{"compound": "silicon carbide", "space_group": "P6₃mc, hexagonal", "system": "Al dopant on the Si sublattice at the C core of the 90° Shockley partial on the basal plane, 4H polytype, Burgers vector 1/3⟨1-100⟩, line along ⟨11-20⟩, glide plane (0001), core structure: glide set, with the single-period reconstruction, one defect per 12.3 Å of line", "method": "HSE06 on r2SCAN geometries", "remark": "the same calculation in r2SCAN missed its lab check in Si", "binding energy to the dislocation (positive if they attract, Fermi level 0.51 eV above the valence band) [eV]": 0.70, "binding energy to the dislocation (positive if they attract, Fermi level 2.61 eV above the valence band) [eV]": 0.47}
{"compound": "indium phosphide", "space_group": "F4̄3m, cubic", "system": "silicon replacing phosphorus at the indium core of the Lomer edge dislocation, Burgers vector 1/2⟨110⟩, line along ⟨110⟩, glide plane (001), core structure: 5/7 ring, one defect per 16.7 Å of line", "method": "HSE06 on r2SCAN geometries", "remark": "the same calculation in r2SCAN missed its lab check in Si; the core shifts or is rebuilt, so it depends on the defects' spacing; includes the potential of a charged line, which depends on the cell; the crystal between the cell's cores is strongly sheared", "binding energy to the dislocation (positive if they attract, Fermi level 0.59 eV above the valence band) [eV]": 0.92, "binding energy to the dislocation (positive if they attract, Fermi level 0.91 eV above the valence band) [eV]": 0.56}
{"compound": "Ge", "space_group": "Fd-3m", "system": "In on Ge's site at the perfect screw dislocation, Burgers vector 1/2⟨110⟩, line along ⟨110⟩, core structure: glide set, reconstructed with a double period, one defect per 16.1 Å of line", "method": "HSE06 on r2SCAN geometries", "remark": "the same calculation in r2SCAN missed its lab check in Si; the clean core has a lower form, which was corrected for; an electronic state is unsure", "binding energy to the dislocation (positive if they attract, charge -1) [eV]": 0.39}
{"compound": "silicon", "space_group": "Fd3̄m, cubic", "system": "Zr interstitial at the vacancy-type Frank partial, Burgers vector 1/3⟨111⟩, line along ⟨110⟩, fault plane (111), core structure: 5/7 ring, with every atom fourfold, one defect per 15.4 Å of line", "method": "r²SCAN", "remark": "this method missed its lab check", "binding energy to the dislocation (positive if they attract, Fermi level at mid-gap, charge 0 at the core and +1 in the bulk) [eV]": 1.81, "binding energy to the dislocation (positive if they attract, charge +1) [eV]": 1.59, "binding energy to the dislocation (positive if they attract, charge 0) [eV]": 2.07}